Calculated properties

zinc-doped Hf0.5Zr0.5O2 in the polar Pca2_1 phase, Zn on 3.12% of cation sites with compensating V_O on 1.56% of O sites, Zr16Hf15ZnO63 SQS (one configuration), (111) film, in-plane strain +2% biaxial, single domain, long axis labelled 1, polarization axis labelled 3 with its sense taken from the fluorite parent by LDA (remark: not checked against measurements) => C11 317 GPa, C22 374 GPa, C33 376 GPa, C23 123 GPa, C13 97 GPa, C12 122 GPa
diffusion of the pair of substitutional S and a vacancy on Si sites along the (101) twin boundary in MnP-type NiSi by PBEsol (remark: not checked against measurements) => migration barrier along [010] 1.32 eV, migration barrier along [-101] 1.36 eV, migration barrier along the easiest direction, referenced to bulk -0.24 eV, migration barrier in the easiest direction minus the bulk's, plus the segregation energy -0.34 eV